First-principles data

According to r2SCAN+rVV10, Tl2HgGeTe4 in I-42m has a theoretical density of 7.84 g/cm^3, a decomposition energy ΔEd (compound minus competing phases) of -15 meV/atom and an atomization energy per atom of 2.68 eV atom⁻¹.

At the r2SCAN+rVV10 level, Rb3As2I9 in P-3m1, no. 164 shows a theoretical density of 4.55 g/cm^3, a decomposition energy ΔEd (compound minus competing phases) of 8 meV/atom and an atomization energy per atom of 2.41 eV atom⁻¹.

At the DFT (r2SCAN) level, Zr6CuAs2 in P-62m, no. 189 shows a theoretical density of 7.10 g/cm^3, a decomposition energy ΔEd (compound minus competing phases) of 21 meV/atom, an atomization energy per atom of 5.60 eV atom⁻¹ and a density of states at the Fermi level of 0.82 per eV per atom.

According to r2SCAN+U, Ba2ZrMoO6 in P42/mmc, no. 131 has a theoretical density of 6.51 g/cm^3 and a decomposition energy ΔEd (compound minus competing phases) of 10 meV/atom.